Simulation summary

MgAg₂SiTe₄ (No. 82) by G₀W₀@r2SCAN (with r2SCAN's spin-orbit coupling added) -> calculated least direct gap by G0W0 with spin-orbit coupling 1.80 eV, calculated excess of the least direct gap over the band gap by G0W0 with spin-orbit coupling 0.00 eV
HfAgRbTe₃ (No. 11) by G₀W₀@r2SCAN (with r2SCAN's spin-orbit coupling added) -> calculated least direct gap by G0W0 with spin-orbit coupling 0.95 eV, calculated excess of the least direct gap over the band gap by G0W0 with spin-orbit coupling 0.04 eV
GaCdAgTe₃ (No. 20) by G₀W₀@r2SCAN (with r2SCAN's spin-orbit coupling added) -> calculated least direct gap by G0W0 with spin-orbit coupling 1.06 eV, calculated excess of the least direct gap over the band gap by G0W0 with spin-orbit coupling 0.00 eV
orthorhombic SnCaO₃ by G₀W₀@r2SCAN (with r2SCAN's spin-orbit coupling added) -> calculated least direct gap by G0W0 with spin-orbit coupling 4.89 eV, calculated excess of the least direct gap over the band gap by G0W0 with spin-orbit coupling 0.11 eV
CdBa₂Se₃ (No. 62) by G₀W₀@r2SCAN (with r2SCAN's spin-orbit coupling added) -> calculated least direct gap by G0W0 with spin-orbit coupling 2.99 eV, calculated excess of the least direct gap over the band gap by G0W0 with spin-orbit coupling 0.00 eV
Ca₃SiO₅ (No. 186) by G₀W₀@r2SCAN -> calculated least direct gap by G0W0 with spin-orbit coupling 5.28 eV, calculated excess of the least direct gap over the band gap by G0W0 with spin-orbit coupling 0.00 eV
BaAl2Ti2O8 (C2/c) by G₀W₀@r2SCAN (with r2SCAN's spin-orbit coupling added) -> calculated least direct gap by G0W0 with spin-orbit coupling 7.49 eV, calculated excess of the least direct gap over the band gap by G0W0 with spin-orbit coupling 0.03 eV
Si by G₀W₀@r2SCAN -> calculated least direct gap by G0W0 with spin-orbit coupling 3.39 eV, calculated excess of the least direct gap over the band gap by G0W0 with spin-orbit coupling 2.07 eV
Ga₂Si₂O₇ (No. 14) by G₀W₀@r2SCAN (with r2SCAN's spin-orbit coupling added) -> calculated least direct gap by G0W0 with spin-orbit coupling 7.25 eV, calculated excess of the least direct gap over the band gap by G0W0 with spin-orbit coupling 0.09 eV
Pt₂RbS₃ (No. 166) by G₀W₀@r2SCAN (with r2SCAN's spin-orbit coupling added) -> calculated least direct gap by G0W0 with spin-orbit coupling 2.15 eV, calculated excess of the least direct gap over the band gap by G0W0 with spin-orbit coupling 0.00 eV
La3SnO6 (R-3) by G₀W₀@r2SCAN (with r2SCAN's spin-orbit coupling added) -> calculated least direct gap by G0W0 with spin-orbit coupling 4.14 eV, calculated excess of the least direct gap over the band gap by G0W0 with spin-orbit coupling 0.14 eV
Mg3ZnTe4 (I-42m) by G₀W₀@r2SCAN (with r2SCAN's spin-orbit coupling added) -> calculated least direct gap by G0W0 with spin-orbit coupling 3.42 eV, calculated excess of the least direct gap over the band gap by G0W0 with spin-orbit coupling 0.00 eV
ordered Mg₀.₅Cd₀.₂₅Zn₀.₂₅Te (No. 121) by G₀W₀@r2SCAN (with r2SCAN's spin-orbit coupling added) -> calculated least direct gap by G0W0 with spin-orbit coupling 2.69 eV, calculated excess of the least direct gap over the band gap by G0W0 with spin-orbit coupling 0.00 eV
Ga₂InAs₃ (No. 9) by G₀W₀@r2SCAN (with r2SCAN's spin-orbit coupling added) -> calculated least direct gap by G0W0 with spin-orbit coupling 0.92 eV, calculated excess of the least direct gap over the band gap by G0W0 with spin-orbit coupling 0.00 eV
GaMg₂AgTe₄ (No. 121) by G₀W₀@r2SCAN (with r2SCAN's spin-orbit coupling added) -> calculated least direct gap by G0W0 with spin-orbit coupling 2.32 eV, calculated excess of the least direct gap over the band gap by G0W0 with spin-orbit coupling 0.00 eV
BeCdSe₂ (No. 122) by G₀W₀@r2SCAN (with r2SCAN's spin-orbit coupling added) -> calculated least direct gap by G0W0 with spin-orbit coupling 3.14 eV, calculated excess of the least direct gap over the band gap by G0W0 with spin-orbit coupling 0.00 eV
ordered Mg₀.₈Zn₀.₂Se (No. 160) by G₀W₀@r2SCAN (with r2SCAN's spin-orbit coupling added) -> calculated least direct gap by G0W0 with spin-orbit coupling 3.47 eV, calculated excess of the least direct gap over the band gap by G0W0 with spin-orbit coupling 0.00 eV
In₂Zn₃Se₆ (No. 146) by G₀W₀@r2SCAN (with r2SCAN's spin-orbit coupling added) -> calculated least direct gap by G0W0 with spin-orbit coupling 2.09 eV, calculated excess of the least direct gap over the band gap by G0W0 with spin-orbit coupling 0.00 eV
WIn₆O₁₂ (No. 148) by G₀W₀@r2SCAN (with r2SCAN's spin-orbit coupling added) -> calculated least direct gap by G0W0 with spin-orbit coupling 3.92 eV, calculated excess of the least direct gap over the band gap by G0W0 with spin-orbit coupling 0.16 eV
K2Sc2B2TeO10 (P21/c) by G₀W₀@r2SCAN (with r2SCAN's spin-orbit coupling added) -> calculated least direct gap by G0W0 with spin-orbit coupling 6.10 eV, calculated excess of the least direct gap over the band gap by G0W0 with spin-orbit coupling 0.09 eV
AlSiCN (No. 26) by G₀W₀@r2SCAN -> calculated least direct gap by G0W0 with spin-orbit coupling 3.64 eV, calculated excess of the least direct gap over the band gap by G0W0 with spin-orbit coupling 0.28 eV
GaMg₂AgS₄ (No. 121) by G₀W₀@r2SCAN (with r2SCAN's spin-orbit coupling added) -> calculated least direct gap by G0W0 with spin-orbit coupling 3.83 eV, calculated excess of the least direct gap over the band gap by G0W0 with spin-orbit coupling 0.10 eV
Cs2SeS (P21/c) by G₀W₀@r2SCAN (with r2SCAN's spin-orbit coupling added) -> calculated least direct gap by G0W0 with spin-orbit coupling 3.87 eV, calculated excess of the least direct gap over the band gap by G0W0 with spin-orbit coupling 0.15 eV
8H-SiC by G₀W₀@r2SCAN -> calculated least direct gap by G0W0 with spin-orbit coupling 4.21 eV, calculated excess of the least direct gap over the band gap by G0W0 with spin-orbit coupling 1.20 eV